We ran HSE06 on cubic NbCu₂ intermetallic in Fd3̄m, cubic (remark: doubtful) and found that its net magnetic moment is 0.50 μB/atom.
When MnCoSi in P63/mmc is calculated with HSE06, the net magnetic moment is 1.46 μB/atom.
We ran PBEsol on MnVFeSi in Pmm2 (4 + 4 superlattice) (remark: doubtful) and found that its net magnetic moment is 0.48 μB/atom.
We ran PBEsol on orthorhombic manganese palladium silicide MnPd₂Si in Cmcm, orthorhombic and found that its net magnetic moment is 1.01 μB/atom.
When rhombohedral sodium thulium selenide NaTmSe₂ in R3̄m, rhombohedral is calculated with PBEsol, the net magnetic moment is 0.47 μB/atom.
When tetragonal gadolinium zinc germanide GdZn₂Ge₂ in I4/mmm, tetragonal is calculated with PBEsol, the net magnetic moment is 1.39 μB/atom.
When orthorhombic cobalt nickel silicide CoNiSi₂ in Pmm2, orthorhombic (3/3 SL) is calculated with r2SCAN, the net magnetic moment is 0.12 μB/atom.
We ran HISS on Ni6MnBi in Fm-3m (1 + 1 superlattice) and found that its net magnetic moment is 0.80 μB/atom.